Calculations on ScTi2N2 (scandium titanium nitride) (No. 166) with r2SCAN meta-GGA yield a net magnetic moment μ of 0.00 Bohr magnetons per atom.

With HSE06 hybrid DFT, we obtain for Li11CuMo6O24 (P1) a theoretical lowest direct bandgap of 3.59 eV, a bandgap calculated with spin–orbit coupling (SOC) of 3.53 eV, a calculated density of 3.17 g/cm3 and an energy above the convex hull of competing phases of 5 meV/atom.